| crystal | system | functional | remark | typical distance from each Ru atom to its closest Ru neighbor [angstrom] | typical distance from Ru to its nearest Ta neighbor [angstrom] | typical distance from Ru to its nearest N neighbor [angstrom] | typical distance from each Ta atom to its closest Ta neighbor [angstrom] | typical distance from Ta to its nearest N neighbor [angstrom] | typical distance from each N atom to its closest N neighbor [angstrom] |
|---|---|---|---|---|---|---|---|---|---|
| amorphous solid Ru₂₄Ta₃₆N₄₀ | melt-quenched | GGA-PBEsol | not fully relaxed; a learned potential made the glass | 2.59 | 2.60 | 2.07 | 2.99 | 2.03 | 2.69 |